HISS run on V_O in a-In-Sn-Zn-O (In:Sn:Zn = 3:1:2) (remark: a learned potential made the glass; leaves out levels buried in the valence band; some of its traps are shallow in r2SCAN, and may ionise in a larger cell) finished: σ_sites of the occupied KS defect level, charge 0 = 0.52 eV
HSE06 (relaxed in HSE06) run on interstitial hydrogen in amorphous aluminum tin zinc oxide (Al:Sn:Zn = 1:2:4) (remark: a learned potential made the glass; not checked against measurements; leaves out levels buried in the valence band; some of its traps are shallow in r2SCAN, and may ionise in a larger cell) finished: site-to-site standard deviation of the filled KS defect state, q = -1, hydroxyl plus two trapped electrons = 0.44 eV
DD-PBE0 run on H atom trapped in an O vacancy in amorphous In-Ga-Sn-Zn oxide (In:Ga:Sn:Zn = 2:1:1:2) (remark: a learned potential made the glass; not checked against measurements; leaves out levels buried in the valence band; some of its traps are shallow in r2SCAN, and may ionise in a larger cell) finished: σ_sites of the occupied KS defect level, charge -1 = 0.39 eV